Simulation summary

formula & symmetry & system & functional & heat of formation [eV atom⁻¹] \\
\hline
CeNi3 & #51 & - & r2SCAN+rVV10 & -0.28 \\
BaSc2Zr2C3 & P21/m & - & DFT-PBEsol & -0.61 \\
La3HfN4 & #13 & - & DFT (r2SCAN) & -1.61 \\
BPH & #164 & - & DFT (r2SCAN) & -0.32 \\
AgNbO3 & R3c & - & DFT-PBEsol & -1.88 \\
Ta8Au & #139 & spin polarisation off & DFT (r2SCAN) & -0.06 \\
Cr7C5 & #12 & - & DFT (r2SCAN) & 0.04 \\
Ni12In6TaTe12 & #11 & - & r2SCAN+rVV10 & -0.24 \\
Zr2Ni2Sn & P4/mbm & - & DFT (r2SCAN) & -0.59 \\
CaLaCuGaO5 & #8 & - & DFT (r2SCAN) & -2.51 \\
Mg2MoO5 & #12 & - & DFT (r2SCAN) & -2.55 \\
SrMg2N2 & C2/m & - & DFT (r2SCAN) & -0.85 \\